DFT results

Mn$_{2}$HgCd (space group Fm$\bar{3}$m, No. 225) | revTPSS | net spin moment: 0.00 μ_B/atom